Computed values

α-cristobalite SiO2(101) with 4.9 single silanols per nm², band of the torsion of CH3 bonded to N (mixed with the skeletal bend at N bonded to two C and Si; one mode per cell) at the reacting site after the step Hf-O-H* + SiH(NMe2)3 → Hf-O-SiH(NMe2)2* + HNMe2 (earlier: HfCl4 binds at O-H and loses Cl as HCl, then H2O replaces the grafted group's Cl with OH, releasing HCl (three times)), 1.6 nm² cell | r2SCAN+rVV10 (remark: the product may have lower forms) | weight of the assigned motion in the band 43 %
hydroxylated monoclinic HfO2(001), with 7.6 bridging OH per nm², band of the Hf-O stretch of OH bonded to two Hf (mixed with the antisymmetric Hf-O stretch of O bonded to three Hf; bend of OH bonded to two Hf; one mode per cell) at the reacting site before the step O-H* + (O)2HfCl2* → (O)3HfCl* + HCl (earlier: HfCl4 binds at O-H and loses Cl as HCl, then the grafted group loses Cl as HCl to another O-H; one surface proton had also moved), 1.1 nm² cell | r2SCAN+rVV10 (remark: less sure, as it couples to atoms that were held) | weight of the assigned motion in the band 25 %
bare Ru(0001), band of the skeletal bend at C bonded to two C and three Ru (mixed with the Ru-C stretch of CH bonded to two C and Ru; bend of CH bonded to two C and Ru; one mode per cell) at the reacting site after the step C5H5* → C5H4* + H* (earlier: Cp is adsorbed alone), 1.0 nm² cell | r2SCAN+rVV10 (remark: the product may have lower forms) | weight of the assigned motion in the band 34 %